| Compound | Symmetry | Method | Remark | net spin moment [μB per atom] |
|---|---|---|---|---|
| triclinic CaMgZn₂(NH₂)₃F₅ | P1 | HSE06 | - | 0.0 |
| tetragonal Ti₂CoNiSb₂ | P4̄m2 | r2SCAN | - | 0.0 |
| tetragonal Bi₄PdO₅(SO₄)₂ | P4̄ | r2SCAN | - | 0.0 |
| orthorhombic ordered Ga₀.₅Al₀.₅N | Pna2₁ | r2SCAN+rVV10 | - | 0.0 |
| trigonal Tl₂Sc₄Zr₆N₉ | P3̄m1 | r2SCAN | - | 0.0 |
| orthorhombic SrTh(BO₃)₂ | Pmn2₁ | HSE06 | - | 0.0 |
| Pd11Ag24Te | Cm | r2SCAN | - | 0.0 |
| tetragonal ordered Mg₀.₆Hg₀.₄BeF₄ | I4₁/a | r2SCAN | - | 0.0 |
| triclinic Cu₁₃O₇ | P1̄ | r2SCAN+U | the magnetic order is undecided | 0.1 |
| trigonal CoNb₂S₆ | P3̄m1 | r2SCAN+rVV10 | the magnetic order is undecided | 0.0 |
| monoclinic silver fluorosilicate | C2/m | r2SCAN | - | 0.0 |
| Ba2CaO2Br2 | I4/mmm | r2SCAN | - | 0.0 |